Computed values

According to PBEsol, a neutral Cu vacancy (6-fold site) in MgCu5 [F-43m] (48-atom cell) has an electronic density of states near the Fermi level (within about 0.4 eV) of 0.357 states/eV per atom.